Calculated properties

orthorhombic Sr$_{3}$MgHF$_{7}$ [Amm2, no. 38] was studied in SevenNet-0 (machine-learned potential), where its mean atomic volume equals 15.1 Å³ per atom.
tetragonal FePt$_{2}$Ni [P4/mmm, no. 123] (+3% biaxial strain in (110), no Poisson relaxation) was studied in DFT-PBEsol (remark: doubtful), where its density of states N(E) averaged over approximately E$_{F}$ ± 0.2 eV equals 0.814 states/eV per atom and its ⟨v$_{F}$⟩ equals 3.309 10⁵ m/s.
tetragonal HfTiN$_{2}$F$_{2}$ [P-4m2, no. 115] was studied in DFT-HSE06, where its calculated E$_{gap}$ equals 3.56 eV.
Within DFT-PBE, rock-salt MnO [Fm-3m] (remark: not the ground state) is found to have a density of states N(E) averaged over approximately E$_{F}$ ± 0.2 eV of 0.436 states/eV per atom, a ⟨v$_{F}$⟩ of 3.373 10⁵ m/s and a spin polarisation in the vicinity of the Fermi level of 44.13 %.
Within PBE+D3(BJ), monoclinic VPt$_{2}$Se$_{4}$Te$_{2}$ [C2/m, no. 12] is found to have a lattice constant a of 6.639 Å, a unit-cell edge length b of 11.19 Å, a unit-cell parameter c of 5.243 Å, a volumetric mass density of 8.642 g/cm3, an average nearest-neighbor distance of 2.554 Å and an interaxial angle β in the conventional cell of 92.41 deg.
YSc2AlN4 [I-4m2] was studied in DFT-PBEsol, where its lattice constant a equals 4.544 Å, its unit-cell parameter c equals 8.903 Å, its volumetric mass density equals 4.731 g/cm3, its average nearest-neighbor distance equals 2.175 Å, its minimum first-shell distance around Sc equals 2.155 Å and its maximum first-shell Sc–neighbour separation r$_{max}$ equals 2.321 Å.
Within DFT-PBEsol, tetragonal Sn$_{3}$Al [P4/mmm, no. 123] is found to have a lowest optical phonon frequency at Γ (imaginary shown as negative) of 48.84 cm⁻¹.
Within MACE-MPA-0 (machine-learned potential), monoclinic La$_{2}$FeAlO$_{6}$ [C2/m, no. 12] (remark: without LO-TO splitting) is found to have an ω$_{max}$(Γ) of 587 cm⁻¹.